First-principles data

HSE06 predicts that LaAgSeSO8 (space group P3m1) (-2.4% biaxial strain in the (0001) plane) has a strain along the (0001) plane normal of 2.357 %.